Computed values

Compound, Space group, Case, Method, Result
Mg3La, Fm-3m, "(110)-oriented surface, 7.9 Å film", PET-OMAD-S (machine-learned potential), surface energy 0.68 J/m²
normal spinel Mg2TiO4, -, "chlorine substituting for oxygen (Cl_O), 3.12% Cl", DFT-PBEsol, net spin moment of the cell 1 μB; largest spin moment on one atom 0.356 μB
ZnO, Imm2, "neutral native oxygen interstitial (O_i), under -4.5% of biaxial strain in the (110) plane, 32-atom cell, O-rich", DFT-PBEsol, defect formation energy 2.14 eV
PtNiGeSi, Pmn21, "(100)-oriented surface, 7.0 Å film", DFT-r2SCAN, density of states within about 0.2 eV of the Fermi level 0.448 states/eV per atom